Q: What does MACE-MPA-0+D3(BJ) (machine-learned potential) give for AlO₆Sc₂Y (space group R3, No. 146)?
A: The elastic Debye temperature is 631.7 K.

Q: What does GGA-PBEsol give for B₃GaPSb₃ (space group R3m, No. 160) (remark: doubtful: the k-mesh, or the interpolation on it, may be too coarse)?
A: The elastic Debye temperature is 418.9 K.